Computed values

According to HSE06, ordered Mn$_{8}$Si$_{0.5}$Ge$_{0.5}$ in C2/m, monoclinic has an electronic DOS in a window of about ±0.4 eV centered on the Fermi energy of 0.582 states/eV per atom.
According to PBEsol, In$_{2}$GaSb$_{3}$ in C2/m, monoclinic has an electronic DOS in a window of about ±0.4 eV centered on the Fermi energy of 0.381 states/eV per atom.
At the rev-vdW-DF2 level, NbMo3Se7Te in P3m1 (-1% biaxial strain in the (0001) plane) shows an electronic DOS in a window of about ±0.4 eV centered on the Fermi energy of 0.322 states/eV per atom, a ΔE vs. the undeformed cell of 2.856 meV/atom and a mean biaxial stress (tension positive) of -2.039 GPa.
At the r2SCAN level, Nb$_{15}$Mo in Cmmm, orthorhombic shows an electronic DOS in a window of about ±0.4 eV centered on the Fermi energy of 1.283 states/eV per atom.
At the HSE06+D3(BJ) level, TaNb$_{2}$MoS$_{8}$ in P-6m2, hexagonal shows an electronic DOS in a window of about ±0.4 eV centered on the Fermi energy of 0.425 states/eV per atom.
At the r2SCAN level, Co$_{3}$Ni$_{5}$Si$_{4}$ in P3m1, trigonal (keeping the Co$_{3}$Ni$_{5}$Ge$_{4}$ lattice) shows an electronic DOS in a window of about ±0.4 eV centered on the Fermi energy of 0.556 states/eV per atom, a degree of spin polarisation around E$_{F}$ of -23.48 % and a largest local magnetic moment (spin contribution) of 1.460 Bohr magnetons.
At the WC level, Ni2In-type Mn2Sn in P63/mmc (spins ferromagnetic) shows an electronic DOS in a window of about ±0.4 eV centered on the Fermi energy of 0.866 states/eV per atom, a degree of spin polarisation around E$_{F}$ of -28.36 % and a largest local magnetic moment (spin contribution) of 2.830 Bohr magnetons.
According to N12, Ta$_{2}$Mo$_{8}$AlNi in P-1, triclinic has an electronic DOS in a window of about ±0.4 eV centered on the Fermi energy of 0.915 states/eV per atom.